{"formula": "monoclinic Hf2CoSe6", "sg": "C2/m", "xc": "r2SCAN+rVV10", "heat of formation [eV atom⁻¹]": -1.1}
{"formula": "triclinic TiCrF8", "sg": "P-1", "xc": "r2SCAN+U+rVV10", "heat of formation [eV atom⁻¹]": -3.0}
{"formula": "L10 FePt", "sg": "P4/mmm", "xc": "DFT-r2SCAN", "density [g/cc]": 14.98, "signed distance to the hull of all other phases (positive above) [meV per atom]": -49, "cohesive energy [eV atom⁻¹]": 5.51, "DOS at E_F [per eV per atom]": 0.62, "experiment": "FePt (tetraferroplatinum, P4/mmm): density 15.07 g/cm³"}
{"formula": "tetragonal Sn4CoMn", "sg": "P4/mcc", "xc": "DFT-r2SCAN", "highest magnetic moment on any atom [Bohr magnetons]": 3.77, "net magnetization [T]": 0.00, "absolute spin polarisation at the Fermi level [%]": 0.00, "magnetic energy difference ΔE = E_other − E_FM (lowest-energy other order) [meV per magnetic atom]": -36}
{"formula": "cubic Co2TiAs(110) surface", "sg": "Fm-3m", "xc": "DFT-r2SCAN", "electron work function [eV]": 4.3}
{"formula": "monoclinic V2ScO6", "sg": "Cm", "xc": "r2SCAN+U+rVV10", "heat of formation [eV atom⁻¹]": -2.8}
{"formula": "monoclinic Bi2Au3KCs2", "sg": "P21/m", "xc": "DFT-r2SCAN", "computed E_g [eV]": 1.1}
{"formula": "tetragonal Ga2Mn2Zr", "sg": "I4/mmm", "xc": "DFT-r2SCAN", "heat of formation [eV atom⁻¹]": -0.3}
{"formula": "hexagonal ordered Sc0.75In0.25N", "sg": "P63/mmc", "xc": "DFT-r2SCAN", "heat of formation [eV atom⁻¹]": -1.5}
{"formula": "hexagonal Co3HfB2", "sg": "P6/mmm", "xc": "DFT-r2SCAN", "net spin moment [μB per atom]": 0.0}
{"formula": "CrRuO5", "sg": "P21", "xc": "r2SCAN+rVV10", "heat of formation [eV atom⁻¹]": -1.4}
{"formula": "rhombohedral Hf2GaO4", "sg": "R-3m", "xc": "DFT-r2SCAN", "heat of formation [eV atom⁻¹]": -2.9}